Calculated properties

We ran r2SCAN+rVV10//rev-vdW-DF2 on Mo(CH2CHCH2)Cp(CO)2 adsorbed on Mo(110) precovered with 9.1 O per nm² (1.75 nm² cell) (remark: the same calculation in rev-vdW-DF2 missed its lab check on clean surfaces) and found that its energy of adsorption (negative = exothermic) is -3.94 eV.